{"formula": "adsorbate-free (0001) surface of the α polymorph of Al₂O₃", "case": "band of the C-H stretch of CH3 bonded to Si (the higher in wavenumber of 2 such; one mode per cell) at the reacting site after the step SiMe3Cl → SiMe3* + Cl*, A_cell = 1.4 nm²", "xc": "rev-vdW-DF2", "remark": "other bonds also changed, which the equation doesn't show; the product may have lower forms", "average interatomic distance in the bonds that stretch [angstrom]": 1.107}
{"formula": "Cl-covered Si(001)-2×1", "case": "band of the Ge-Si stretch of Si bonded to three Cl and Ge (mixed with the symmetric Si-Cl stretch of Cl bonded to Si; skeletal bend at Si bonded to three Cl and Ge; one mode per cell) at the reacting site after the step SiCl2(g) + Cl* → SiCl3* (at a surface Ge atom next to Si), 2.4 nm² cell", "xc": "rev-vdW-DF2", "remark": "the product may have lower forms", "average interatomic distance in the bonds that stretch [angstrom]": 2.403}
{"formula": "hydroxylated α-cristobalite SiO₂(101) (single silanols, 4.9 OH/nm²)", "case": "band of the S-H stretch of weakly hydrogen-bonded SH bonded to Mo (one mode per cell) at the reacting site after the step O-MoOCl3* + H2S → O-MoOCl2(SH)* + HCl (earlier: MoOCl4 binds at O-H and loses Cl as HCl), A_cell = 1.6 nm²", "xc": "PBEsol", "remark": "the product may have lower forms", "average interatomic distance in the bonds that stretch [angstrom]": 1.363}
{"formula": "amorphous InGaZnO₄ surface carrying 6.9 × 10¹⁴ OH/cm²", "case": "band of the antisymmetric Ga-O stretch of O bonded to three Ga and Zn (mixed with the Zn-O stretch of O bonded to three Ga and Zn; one mode per cell) at the reacting site before the step O-GaMe2* + H2O → O-GaMe(OH)* + CH4 (earlier: GaMe3 binds at O-H and loses Me as CH4), A_cell = 1.2 nm²", "xc": "r2SCAN+rVV10", "remark": "one small patch, and a learned potential made the glass", "average interatomic distance in the bonds that stretch [angstrom]": 2.005, "Cartesian interatomic force constant along the bond [eV/Å²]": 4.5}
{"formula": "bare tungsten (110) substrate", "case": "band of the antisymmetric C-H stretch of CH3 bonded to C (2 modes per cell) at the reacting site after the step EtSH → SEt* + H* (EtSH dissociates at a bond to H), A_cell = 1.1 nm²", "xc": "rev-vdW-DF2", "remark": "the product may have lower forms", "average interatomic distance in the bonds that stretch [angstrom]": 1.102}
{"formula": "Ge(100)-(2×1), with one SH and one H on each dimer, and every SH on the same side of the row", "case": "band of the Ge-H stretch of GeH bonded to three Ge (one mode per cell) at the reacting site after the step S-H* + MoO2Cl2 → S-MoO2Cl* + HCl, 1.3 nm² cell", "xc": "rev-vdW-DF2", "remark": "the product may have lower forms", "average interatomic distance in the bonds that stretch [angstrom]": 1.553}
{"formula": "bare molybdenum (110) substrate", "case": "band of the antisymmetric C-H stretch of CH2 bonded to C and three Mo (one mode per cell) at the reacting site before the step Et* + H* → C2H6 (earlier: C2H6 dissociates at a bond to H), A_cell = 1.1 nm²", "xc": "rev-vdW-DF2", "average interatomic distance in the bonds that stretch [angstrom]": 1.135}
{"formula": "(0001)-oriented β-Si₃N₄ with 6.0 NH₂ and 6.0 NH surface species per nm²", "case": "band of the symmetric N-H stretch of weakly hydrogen-bonded NH2 bonded to Si (one mode per cell) at the reacting site before the step N-H* + SiCl4 → N-SiCl3* + HCl, A_cell = 1.5 nm²", "xc": "PBEsol", "average interatomic distance in the bonds that stretch [angstrom]": 1.023}
{"formula": "amorphous HfO₂ surface carrying 6.7 × 10¹⁴ OH/cm²", "case": "band of the O-H stretch of OH bonded to Hf (one mode per cell) at the reacting site before the step O-H* + SiMe3(NMe2) → O-SiMe3* + HNMe2, A_cell = 1.2 nm²", "xc": "r2SCAN+rVV10", "remark": "one small patch, and a learned potential made the glass", "average interatomic distance in the bonds that stretch [angstrom]": 0.959, "Cartesian interatomic force constant along the bond [eV/Å²]": 50.8}
{"formula": "bare ruthenium (0001) substrate", "case": "band of the antisymmetric C-H stretch of CH3 bonded to N (the 3rd highest in wavenumber of 3 such; one mode per cell) at the reacting site after the step Ta(NMe2)5 → Ta(NMe2)4* + NMe2*, A_cell = 1.0 nm²", "xc": "r2SCAN+rVV10", "remark": "the product may have lower forms", "average interatomic distance in the bonds that stretch [angstrom]": 1.105, "Cartesian interatomic force constant along the bond [eV/Å²]": 26.3}
{"formula": "(2×1)-reconstructed Si₀.₅Ge₀.₅(100) surface with each dimer atom capped by a single H", "case": "band of the Si-H stretch of SiH bonded to Ge and two Si (mixed with the Si-H stretch of SiH bonded to two Ge and Si; Si-H stretch of SiH bonded to three Ge; one mode per cell), A_cell = 1.2 nm²", "xc": "r2SCAN+rVV10", "remark": "one random arrangement of the alloy", "average interatomic distance in the bonds that stretch [angstrom]": 1.492, "Cartesian interatomic force constant along the bond [eV/Å²]": 16.1, "weight of the assigned motion in the band [%]": 62}
{"formula": "one-third dissociated H₂S monolayer on zinc-blende ZnS(110) (one molecule per surface Zn, fragments SH and H)", "case": "band of the Hf-Cl stretch of Cl bonded to Hf (mixed with the Zn-S stretch of SH bonded to Hf and Zn; one mode per cell) at the reacting site after the step S-H* + HfCl4 → S-HfCl3* + HCl, A_cell = 1.2 nm²", "xc": "r2SCAN+rVV10", "remark": "the product may have lower forms", "average interatomic distance in the bonds that stretch [angstrom]": 2.384, "Cartesian interatomic force constant along the bond [eV/Å²]": 9.3, "weight of the assigned motion in the band [%]": 62}